Calculated properties

| compound | case | functional | remark | result |
|---|---|---|---|---|
| Si0.5Ge0.5(100)-(2×1), with one Cl on each dimer atom | etch step (*Ge)2GeCl2 + HCl(g) → (*Ge)GeCl3 + *GeH (HCl breaking the Ge-Ge back bond; once the site has reacted with 1 Cl2), at a site where one Ge atom starts bonded to Cl at 2.14, Cl at 2.25, Ge at 2.43, Ge at 2.53 Å, 1.22 nm² cell | transition-state theory on HSE06-D3(BJ)//r2SCAN+rVV10 | r2SCAN+rVV10 missed its lab check on barriers; includes the strain of a crowded layer; one random arrangement of the alloy | log10 of the reaction rate per free site (s⁻¹) from the gas at 1 Torr and 25 °C -14.5; log10 of the reaction rate per free site (s⁻¹) from the gas at 1 Torr and 250 °C -6.8; log10 of the reaction rate per free site (s⁻¹) from the gas at 1 Torr and 600 °C -2.5; log10 k_ads→TS (s⁻¹) at 25 °C, adsorbed state as reactant -9.8; log10 k_ads→TS (s⁻¹) at 250 °C, adsorbed state as reactant -0.3; log10 k_ads→TS (s⁻¹) at 600 °C, adsorbed state as reactant 4.7 |
| dimerized silicon (100)-(2×1) with one Si–H bond per dimer atom | reaction Si-H* + ZrCl4 → Si-Cl* + ZrHCl3 (ligand's swap with surface hydrogen), 1.18 nm² cell | transition-state theory on RPBE//r2SCAN+rVV10 | not checked against measurements; the products lie above the transition state | log10 of the reaction rate per free site (s⁻¹) from the gas phase at 1 Torr and 100 °C -21.0; log10 of the reaction rate per free site (s⁻¹) from the gas phase at 1 Torr and 200 °C -16.4; log10 of the reaction rate per free site (s⁻¹) from the gas phase at 1 Torr and 300 °C -13.4; log10 of the reaction rate per free site (s⁻¹) from the gas phase at 1 Torr and 400 °C -11.2 |
| α-cristobalite SiO2(101) with 4.9 single silanols per nm² | reaction O-SiH3* + N2O → O-SiH2(OH)* + N2 (oxidant's insertion; following O-H* + SiH3(NiPr2) → O-SiH3* + HNiPr2; the grafted Si is bonded to one O of the surface), 1.63 nm² cell | transition-state theory on HSE06-D3(BJ)//r2SCAN+rVV10 | not checked against measurements | log10 of the reaction rate per free site in s⁻¹ from the gas at 1 Torr and 100 °C -22.1; log10 of the reaction rate per free site in s⁻¹ from the gas at 1 Torr and 200 °C -16.7; log10 of the reaction rate per free site in s⁻¹ from the gas at 1 Torr and 300 °C -13.1; log10 of the reaction rate per free site in s⁻¹ from the gas at 1 Torr and 400 °C -10.6; log10 k_ads→TS (k in s⁻¹) at 100 °C -16.0; log10 k_ads→TS (k in s⁻¹) at 200 °C -10.0 |
| β-Si3N4(0001), surface coverage 6.0 NH2 nm⁻² and 6.0 NH nm⁻² | reaction N-H* + Si2Cl6 → N-SiCl3* + SiHCl3 (first ligand exchange; SiCl3 = trichlorosilyl), 1.50 nm² cell | transition-state theory on r2SCAN+rVV10 | this method missed its lab check on barriers; a higher saddle may lie on the way | log10 of the reaction rate per free site in s⁻¹ from the gas at 1 Torr and 100 °C -5.1; log10 of the reaction rate per free site in s⁻¹ from the gas at 1 Torr and 200 °C -4.0; log10 of the reaction rate per free site in s⁻¹ from the gas at 1 Torr and 300 °C -3.3; log10 of the reaction rate per free site in s⁻¹ from the gas at 1 Torr and 400 °C -2.8 |